First-principles data

formula & space group & system & method & remark & result & experiment \\
\hline
Mg$_2$ScPd$_3$ & P4/mmm & +3% uniaxial strain along [110] & DFT-r2SCAN & - & lattice constant a 3.310 Å; lattice constant c 9.119 Å; density 6.862 g/cm³; mean distance to the nearest neighbour 2.761 Å; shortest distance from Sc to its first shell of neighbours 2.782 Å; longest distance from Sc to its first shell of neighbours 2.827 Å & - \\
Ba$_2$MgB$_2$O$_6$ & R-3m & - & PET-OMAD-S (machine-learned potential) & - & elastic constant C11 189.9 GPa; elastic constant C12 158.1 GPa; elastic constant C13 46.03 GPa; elastic constant C33 83.59 GPa; elastic constant C44 -21.09 GPa & - \\
ordered Si$_{0.5}$Ge$_{0.5}$ & P3m1 & at 6 GPa & GW (G₀W₀@PBEsol) & - & calculated band gap 0.88 eV & Si0.5Ge0.5 (alloy, amorphous): optical gap = 1.43 eV (film, hydrogenated a-Si,Ge:H, about 50 at.% Ge, magnetron sputtered, Tauc plot) \\
SnSi$_2$Ge$_3$ & P3m1 & - & GFN1-xTB (tight binding) & without LO-TO splitting & highest zone-center phonon frequency 423 cm⁻¹ & - \\